Simulation summary

- hydroxylated m-HfO₂(001) slab with 7.6 bridge-bonded OH per nm² of surface, O atom (in C2H3O2; bonded to C, and to Hf of the surface) of reacted acetic acid (split into C2H3O2 (on Hf) and H (on O)), adsorbed at an areal density of 0.95/nm²: PBEsol ΔSCF on r2SCAN+rVV10 geometries (remark: its lab check passed, but had no case like this; other products may be lower) O 1s core ionization energy (relative to the vacuum level of the surface with no adsorbate, calibrated using one experimental peak) 536.83 eV, O 1s relative binding energy (substrate line set to zero) 1.42 eV
- gas-phase EI fragmentation TaOF₃ + e⁻ → [TaF₃]⁺ + O + 2e⁻: CCSD(T)//ωB97X-D3(BJ) (remark: not checked against measurements) 0 K thermochemical threshold energy 16.21 eV